Simulation summary

According to r²SCAN, BaNiN (space group Pnma, #62) has a largest atomic moment of 0.49 μB, a magnetisation of 0.00 T, a size of the spin polarisation at Fermi level of 0.00 % and a lead of parallel spins over the best other order of -24 meV per magnetic atom.